DFT results

1. amorphous SiO2 with 4.1 Si-CH3 per nm², reaction Ru(tmm)(CO)3 → RuC7H6O3(CH3)* (in which the surface's Si-C bond parts, with what it took from the surface in brackets; Ru(tmm)(CO)3 = tricarbonyl(trimethylenemethane)ruthenium), 1.45 nm² cell: HSE06-D3(BJ)//r2SCAN+rVV10 (remark: r2SCAN+rVV10 missed its lab check on barriers; may include the release of crowding strain; one patch of a glass that a learned potential made; the saddle may be that of another motion; the slab may have a lower form) E$_{a}$ from the adsorbed state 3.63 eV, apparent barrier (transition state vs. separated reactants) 3.00 eV